Computed values

Q: What does r²SCAN+U (on a learned potential's structures, which DFT didn't relax again where its forces were small, with any size correction from that potential's own relaxations) give for Sr3TiVO7 (I4mm, tetragonal) (ion: Li, by: interstitial, directions: 1)?
A: The Em (Li_i, lowest-barrier path) is 1.02 eV.